Simulation summary

| Crystal | Symmetry | measured | Theory | Remark | Formation energy [eV per atom] |
|---|---|---|---|---|---|
| CuMoO₄ | Cmcm | CuMoO4 (P-1): formation enthalpy -226.6 kcal/mol, or -1.638 eV/atom | r2SCAN | - | -1.61 |
| FrRb2Br3 | P-3m1 | - | PBEsol | - | -1.84 |
| Hf₅MnRh₄ | P4/mmm | - | HSE06 | doubtful: it includes the strain energy of another functional's geometry | -0.72 |
| ordered InTa₀.₅Nb₀.₅O₄ | P2 | - | TM | - | -2.41 |
| Ta4W3Mo4 | C2/m | - | PBEsol | - | -0.10 |
| W₂O₃I₄ | C2/m | - | r²SCAN+rVV10 | - | -1.33 |
| Cs₂BaCdHgS₄ | Cm | - | MS2 | doubtful: it includes the strain energy of another functional's geometry | -1.19 |
| ScTi₂Co₃ | P4/mmm | - | PBEsol | - | -0.41 |
| Co₂Cu₂In₂BiSb | Pm | - | r2SCAN | - | 0.20 |
| Bi₄Si₃O₁₂ | I4̄3d | - | HSE06 | doubtful: it includes the strain energy of another functional's geometry | -2.04 |
| ScAg₃As₂O₈ | C2/m | - | rSCAN | doubtful: it includes the strain energy of another functional's geometry | -1.45 |
| Sc₆Ru₃Ir₂ | Immm | - | HSE06 | - | -0.83 |
| Cs₂PdTeSe | Pmc2₁ | - | r²SCAN+D3(BJ) | - | -1.00 |
| Ba2IrRh3Ga10 | Cm | - | r2SCAN | - | -0.59 |
| VHfTaC₃ | I4mm | - | SevenNet-l3i5 (machine-learned potential) | - | -0.64 |
| Ag₃AsSe₄ | Pmn2₁ | - | PBEsol | - | -0.03 |
| ordered Ga₀.₄Al₀.₆P₀.₂Sb₀.₄As₀.₄ | C2 | - | PBEsol | doubtful: it relaxed to a cell whose proportions differ from the given one's by over 8% | -0.26 |
| Sr3Cu2Ga7 | C2/m | - | BEEF-vdW | doubtful: it includes the strain energy of another functional's geometry | -0.33 |
| Ni₆TiSi₄ | P6̄m2 | - | LAK | doubtful: it includes the strain energy of another functional's geometry | -0.47 |
| MnIr₂Al₄ | R3̄m | - | HSE06 | doubtful: it includes the strain energy of another functional's geometry | -0.87 |
| SrCaCoMoO₆ | I4̄ | - | LDA | doubtful: it includes the strain energy of another functional's geometry | -2.56 |
| ordered AgAl₀.₇₅Ga₀.₂₅Se₂ | P1 | - | HSE06 | - | -0.72 |
| CoPtGe4 | R-3m | - | r2SCAN | - | -0.16 |
| ordered AgBTe₀.₂₅S₀.₂₅Se₁.₅ | P1 | - | TPSS | doubtful: it includes the strain energy of another functional's geometry | -0.02 |